Computed values

According to HSE06, D022 TaPd₃ (remark: not checked against measurements) has a combined area of the spin-up and spin-down Fermi surfaces of 20.3 Å⁻², a ⟨v_F⟩ of 7.44 ×10⁵ m/s and a N(E_F) of 0.279 states/(eV atom). At the r2SCAN level, intermetallic Zr₂Ni₂Sn (P4/mbm) (remark: not checked against measurements; the lattice has imaginary phonons at 295 K in one or more functionals) shows a combined area of the spin-up and spin-down Fermi surfaces of 18.3 Å⁻², a ⟨v_F⟩ of 4.61 ×10⁵ m/s and a N(E_F) of 0.453 states/(eV atom). At the r2SCAN with spin–orbit coupling level, Rh2P (Fm-3m) (remark: not checked against measurements) shows a combined area of the spin-up and spin-down Fermi surfaces of 31.7 Å⁻², a ⟨v_F⟩ of 9.12 ×10⁵ m/s and a N(E_F) of 0.304 states/(eV atom). At the PBEsol level, NiAs-type nickel antimonide (remark: not checked against measurements) shows a combined area of the spin-up and spin-down Fermi surfaces of 31.9 Å⁻², a ⟨v_F⟩ of 7.93 ×10⁵ m/s and a N(E_F) of 0.495 states/(eV atom). According to TASK, W (tungsten) (Im3̄m) (remark: not checked against measurements) has a combined area of the spin-up and spin-down Fermi surfaces of 33.5 Å⁻², a ⟨v_F⟩ of 10.8 ×10⁵ m/s and a N(E_F) of 0.341 states/(eV atom). At the LAK level, ordered Mg₀.₅Cd₀.₅Ag (Fm3̄m) (remark: not checked against measurements) shows a combined area of the spin-up and spin-down Fermi surfaces of 32.8 Å⁻², a ⟨v_F⟩ of 14.8 ×10⁵ m/s and a N(E_F) of 0.255 states/(eV atom). According to r2SCAN, MgCu2-type Al₂Ca (remark: not checked against measurements) has a combined area of the spin-up and spin-down Fermi surfaces of 26.1 Å⁻², a ⟨v_F⟩ of 8.65 ×10⁵ m/s and a N(E_F) of 0.409 states/(eV atom). At the RPBE level, LiIrIn2 (Fm-3m) (remark: not checked against measurements) shows a combined area of the spin-up and spin-down Fermi surfaces of 30.2 Å⁻², a ⟨v_F⟩ of 9.06 ×10⁵ m/s and a N(E_F) of 0.390 states/(eV atom). According to RPBE, β′-AgZn (Pm-3m) (remark: not checked against measurements) has a combined area of the spin-up and spin-down Fermi surfaces of 36.0 Å⁻², a ⟨v_F⟩ of 14.6 ×10⁵ m/s and a N(E_F) of 0.261 states/(eV atom). According to PBEsol, α-aluminum (remark: not checked against measurements) has a combined area of the spin-up and spin-down Fermi surfaces of 60.7 Å⁻², a ⟨v_F⟩ of 15.9 ×10⁵ m/s and a N(E_F) of 0.404 states/(eV atom). At the LAK level, CaF2-type nickel disilicide (remark: not checked against measurements) shows a combined area of the spin-up and spin-down Fermi surfaces of 21.4 Å⁻², a ⟨v_F⟩ of 7.94 ×10⁵ m/s and a N(E_F) of 0.267 states/(eV atom). At the TASK level, ThCr2Si2-type YIr₂Si₂ (remark: not checked against measurements) shows a combined area of the spin-up and spin-down Fermi surfaces of 17.7 Å⁻², a ⟨v_F⟩ of 7.50 ×10⁵ m/s and a N(E_F) of 0.329 states/(eV atom). According to TASK, intermetallic Li₂AuGa (F4̄3m) (remark: not checked against measurements) has a combined area of the spin-up and spin-down Fermi surfaces of 33.8 Å⁻², a ⟨v_F⟩ of 12.0 ×10⁵ m/s and a N(E_F) of 0.267 states/(eV atom). According to RPBE, CrB-type vanadium monoboride (remark: not checked against measurements) has a combined area of the spin-up and spin-down Fermi surfaces of 23.0 Å⁻², a ⟨v_F⟩ of 4.32 ×10⁵ m/s and a N(E_F) of 0.320 states/(eV atom). According to RPBE, intermetallic LiPd (P6̄m2) (remark: not checked against measurements) has a combined area of the spin-up and spin-down Fermi surfaces of 24.7 Å⁻², a ⟨v_F⟩ of 8.69 ×10⁵ m/s and a N(E_F) of 0.292 states/(eV atom). According to LAK, MgAg2In (Fm-3m) (remark: not checked against measurements; the lattice has imaginary phonons at 295 K in one or more functionals) has a combined area of the spin-up and spin-down Fermi surfaces of 24.9 Å⁻², a ⟨v_F⟩ of 14.8 ×10⁵ m/s and a N(E_F) of 0.198 states/(eV atom). According to TASK, Zr3Al (Pm-3m) (remark: not checked against measurements) has a combined area of the spin-up and spin-down Fermi surfaces of 21.1 Å⁻², a ⟨v_F⟩ of 4.41 ×10⁵ m/s and a N(E_F) of 0.642 states/(eV atom). According to RPBE, C54-titanium disilicide (a < b < c) (remark: not checked against measurements) has a combined area of the spin-up and spin-down Fermi surfaces of 24.8 Å⁻², a ⟨v_F⟩ of 6.41 ×10⁵ m/s and a N(E_F) of 0.397 states/(eV atom). According to HSE06, Ga (Cmcm) (remark: not checked against measurements; the lattice has imaginary phonons at 295 K in one or more functionals) has a combined area of the spin-up and spin-down Fermi surfaces of 43.2 Å⁻², a ⟨v_F⟩ of 18.0 ×10⁵ m/s and a N(E_F) of 0.290 states/(eV atom). At the RPBE level, A15 Mo₃Ir (remark: not checked against measurements; the lattice has imaginary phonons at 295 K in one or more functionals) shows a combined area of the spin-up and spin-down Fermi surfaces of 35.4 Å⁻², a ⟨v_F⟩ of 3.44 ×10⁵ m/s and a N(E_F) of 1.27 states/(eV atom). According to TASK, epsilon1-Cu3Ge (Pmmn) (with the a axis shorter than b) (remark: not checked against measurements) has a combined area of the spin-up and spin-down Fermi surfaces of 32.3 Å⁻², a ⟨v_F⟩ of 10.3 ×10⁵ m/s and a N(E_F) of 0.248 states/(eV atom). At the r2SCAN with spin–orbit coupling level, intermetallic TiPt₈ (I4/mmm) (remark: not checked against measurements) shows a combined area of the spin-up and spin-down Fermi surfaces of 34.3 Å⁻², a ⟨v_F⟩ of 4.26 ×10⁵ m/s and a N(E_F) of 0.936 states/(eV atom). According to RPBE, intermetallic Zr₂Al (I4/mcm) (remark: not checked against measurements) has a combined area of the spin-up and spin-down Fermi surfaces of 24.5 Å⁻², a ⟨v_F⟩ of 3.32 ×10⁵ m/s and a N(E_F) of 1.08 states/(eV atom). At the r2SCAN level, rock-salt titanium carbide (Fm3̄m) (remark: not checked against measurements) shows a combined area of the spin-up and spin-down Fermi surfaces of 13.1 Å⁻², a ⟨v_F⟩ of 6.95 ×10⁵ m/s and a N(E_F) of 0.125 states/(eV atom).